| compound | symmetry | method | net magnetic moment [μB per atom] |
|---|---|---|---|
| trigonal Cr₂C | P3̄1m | PBEsol | 0.0 |
| NaPd3Si2 | Imm2 | r2SCAN | 0.0 |
| trigonal Sc₂TaC₂ | P3̄m1 | r2SCAN | 0.0 |
| orthorhombic LaPd₃In₆ | Pmmn | r2SCAN | 0.0 |